## SiO$_{2}$(101) (α-cristobalite, 4.9 single silanols/nm²), band of the O-H stretch of OH bonded to Si (one mode per cell) at the reacting site before the step Zn-O-H* + HfCl4 → Zn-O-HfCl3* + HCl (earlier: ZnMe2 binds at O-H and loses Me as CH4, then H2O replaces the grafted group's Me with OH, releasing CH4), 1.6 nm² cell
r²SCAN+rVV10 results
remark: not checked against measurements
infrared intensity (per cell, field normal to the surface): 6.1 km/mol

## cubic boron monoarsenide, N in an interstitial position, charge +1
HSE06 (partly with r²SCAN force constants) + T-matrix results
remark: not checked against measurements; from a small supercell, whose images affect the defect strongly; rough, as an atom is too loosely held to be harmonic
lowest resonant phonon-scattering frequency (sharp or broad, from the scattering phase shifts): 3.1 THz

## initially bare Ir(100), after adsorbing 13.6 Br per nm², reaction Br(g) → Br(surface), 1.18 nm² cell
RPBE//r²SCAN+rVV10 results
remark: r2SCAN+rVV10 missed its lab check; a rebuilt layer, which a real surface needn't reach
mean reaction energy (from zero up to this coverage): -1.75 eV

## free-standing porous graphene (ten atoms of two edge-sharing hexagons removed, all 8 rim atoms singly H-terminated) with one H$_{2}$S molecule on it
RPBE-D3(0) on r²SCAN+rVV10 geometries results
remark: r2SCAN+rVV10 missed its lab check on the few such cases measured; a lower path may be missing; partly strain, at r2SCAN+rVV10's lattice constant
energy relative to the free gas (at the transition state for passing through): 0.00 eV
barrier to pass through the sheet from its physisorption well: 0.31 eV

## single La interstitial in silicon-rich amorphous SiN:H with 13% H content, charge +3, Fermi level at mid-gap, mean over cells' lowest sites
PBEsol on r²SCAN geometries results
remark: not checked against measurements; the glass is a bond-switching model
solution energy (against bulk La): 0.58 eV
solution energy (against a free La atom): -4.16 eV

## amorphous Ga-Zn-O with Ga:Zn = 1:2, O atom (bonded to 2 Ga and 2 Zn; 3.90 Å from the defect) at an O vacancy holding two H (charge +2; as one H on metal and a hydroxyl; the missing O was bonded to 2 Ga and 1 Zn; nearest metals Ga at 1.9 Å, Ga at 1.9 Å, Ga at 2.9 Å, Zn at 3.0 Å and Zn at 3.3 Å)
r²SCAN results
remark: such values missed their lab check; a learned potential made the glass
quadrupole coupling C_Q of ¹⁷O: 3.65 MHz
field-gradient asymmetry η: 0.45

## amorphous In-Ga-O with In:Ga = 1:5, hydroxyl's O at interstitial H (charge -1; with two electrons trapped on metals)
LAK on r²SCAN geometries results
remark: such values missed their lab check; a learned potential made the glass; some sites may ionize in a larger cell; some sites aren't minima in HSE06; most sites include a lasting rearrangement of the glass; most sites are probably less stable than at charge +1
size of the quadrupole coupling C_Q of ¹⁷O (mean over the 12 sites where it's bonded to 1 In and 1 Ga): 6.29 MHz
size of the quadrupole coupling C_Q of ¹⁷O (mean over the 3 sites where it's bonded to 1 In and 2 Ga): 6.66 MHz

## alpha-aluminium oxide [R$\bar{3}$c, no. 167], La replacing Al adjacent to the O self-interstitial, in its lowest form at each charge
DD-r²SCAN results
remark: not checked against measurements
transition level above valence band (+1/0): 2.37 eV
pressure coefficient of the transition level's height above the valence band (+1/0): -3 meV/GPa
pressure coefficient of the transition level's depth below the conduction band (+1/0): 53 meV/GPa